{"compound": "InAl₂AsSb₂(0 1 0) slab", "space_group": "Imm2, no. 44", "system": "6.5 Å thick film", "method": "WC", "IP [eV]": 4.94}
{"compound": "CdZn₃O₄(1 0 0) slab", "space_group": "I4̄2m, no. 121", "system": "7.0 Å thick film", "method": "HSEsol", "IP [eV]": 7.25}
{"compound": "Ni₂PtF₈", "system": "(001)-cut slab, approximately 8 Å thick, indexed in the unit cell of the ordered structure", "method": "PBEsol", "remark": "not the ground state", "IP [eV]": 6.68}
{"compound": "PbSnTe₂(112̄0) slab", "space_group": "R3̄m, no. 166", "system": "9.0 Å thick film", "method": "PBEsol", "IP [eV]": 4.52}
{"compound": "lisiguangite (CuPtBiS₃)", "system": "(0 0 1) surface, 12.5 Å thick film", "method": "r²SCAN", "IP [eV]": 5.14}
{"compound": "Pt₃S₂Te₄", "system": "2D slab", "method": "HSE06", "IP [eV]": 5.03}
{"compound": "WMoS₂Te₂", "space_group": "P2/m, no. 10", "system": "2D slab, number of layers: 1", "method": "SCAN+rVV10", "remark": "doubtful", "IP [eV]": 4.57}
{"compound": "BiIn₂GaS₆(0 1 0) slab", "space_group": "P2₁/m, no. 11", "system": "7.6 Å thick film", "method": "LDA", "IP [eV]": 6.23}
{"compound": "Cd₂Zn₃S₄Se(1 0 0) slab", "space_group": "I4̄m2, no. 119", "system": "7.9 Å thick film", "method": "r²SCAN", "IP [eV]": 6.08}
{"compound": "Cd₂SeTe(1 1 0) slab", "space_group": "I4̄2d, no. 122", "system": "8.9 Å thick film", "method": "HSEsol", "IP [eV]": 6.04}
{"compound": "ZnIn₄P₄S(112̄0) slab", "space_group": "R3m, no. 160", "system": "8.2 Å thick film", "method": "PBEsol+U", "IP [eV]": 5.32}
{"compound": "InGaAl₃Sb₅(112̄0) slab", "space_group": "R3m, no. 160", "system": "6.6 Å thick film", "method": "r²SCAN", "IP [eV]": 5.02}